## reaction intermediate along the gas-phase insertion pathway from AlH(CH$_3$)$_2$ and SiCl$_2$ to Al(SiHCl$_2$)(CH$_3$)$_2$, spin singlet, new bonds made and old ones not yet broken, off-path
r2SCAN-D4//ωB97X-D3(BJ) results
remark: not checked against measurements
enthalpy at 298 K relative to the separated reactants: -137.7 kJ/mol

## reactant complex (RC) for HfCl$_4$ + SiH(OSiH$_3$)$_3$ → HfHCl$_3$ + SiCl(OSiH$_3$)$_3$ in the gas phase, singlet; second reactant: a molecular model of a hydride; surface modeled: silica
r2SCAN-D4//ωB97X-D3(BJ) results
remark: not checked against measurements
enthalpy at 298 K relative to the separated reactants: -42.0 kJ/mol

## the reactant complex of the gas-phase ligand exchange ScBr3 + Al(CH3)3 → Sc(CH3)Br2 + Al(CH3)2Br, singlet
PBE0-D3(BJ)//ωB97X-D3(BJ) results
remark: not checked against measurements
enthalpy at 298 K relative to the separated reactants: -84.4 kJ/mol

## the reactant complex of the gas-phase oxidative addition Rh(C2H4)(acac) + NH3 → RhH(C2H4)(acac)(NH2), singlet; acac: acetylacetonate
PW6B95-D3(BJ)//ωB97X-D3(BJ) results
remark: not checked against measurements
enthalpy at 298 K relative to the separated reactants: -138.8 kJ/mol

## the reactant complex of the gas-phase oxidative addition CuCl + N2H4 → Cu(NH2)2Cl, singlet
ωB97M-V//ωB97X-D3(BJ) results
remark: not checked against measurements
enthalpy at 298 K relative to the separated reactants: -156.1 kJ/mol

## reactant complex (RC) for CH$_3$CH$_2$OH + SiH(NH$_2$)$_3$ → H$_2$ + Si(NH$_2$)$_3$(OCH$_2$CH$_3$) in the gas phase, singlet; second reactant: a molecular model of a hydride on nitride; surface modeled: silicon nitride
r2SCAN-D4//ωB97X-D3(BJ) results
remark: not checked against measurements
enthalpy at 298 K relative to the separated reactants: -29.5 kJ/mol

## reactant complex of the gas-phase protolysis Rh(cod)Cp + HCOOH → Rh(HCOO)(cod) + CpH, singlet; cod: 1,5-cyclooctadiene
PW6B95-D3(BJ)//ωB97X-D3(BJ) results
remark: not checked against measurements
enthalpy at 298 K relative to the separated reactants: -32.4 kJ/mol

## the reactant complex of the gas-phase addition MoO2(acac)2 + HCl → MoO(acac)2(OH)Cl, singlet; acac: acetylacetonate
r2SCAN-D4//ωB97X-D3(BJ) results
remark: not checked against measurements
enthalpy at 298 K relative to the separated reactants: -34.3 kJ/mol

## product complex for the gas-phase abstraction reaction AlF$_3$ + H → AlF$_2$ + HF, multiplicity = 2
PBE0-D3(BJ)//ωB97X-D3(BJ) results
remark: not checked against measurements
enthalpy at 298 K relative to the separated reactants: 31.7 kJ/mol

## intermediate in the gas-phase ligand-exchange reaction WO$_2$Cl$_2$ + AlI$_3$ → WO$_2$ClI + AlClI$_2$, singlet, both breaking and forming bonds present
ωB97M-V//ωB97X-D3(BJ) results
remark: not checked against measurements
enthalpy at 298 K relative to the separated reactants: -44.9 kJ/mol

## prereaction complex for the ligand exchange MoO$_2$F$_2$(g) + AlI$_3$(g) → MoO$_2$FI(g) + AlFI$_2$(g), S = 0
ωB97M-V//ωB97X-D3(BJ) results
remark: not checked against measurements
enthalpy at 298 K relative to the separated reactants: -93.1 kJ/mol

## intermediate in the gas-phase ligand-exchange reaction MoOCl$_3$ + AlH$_3$ → MoH(O)Cl$_2$ + AlH$_2$Cl, doublet, with both the old and the new bonds
PW6B95-D3(BJ)//ωB97X-D3(BJ) results
remark: not checked against measurements
enthalpy at 298 K relative to the separated reactants: -151.0 kJ/mol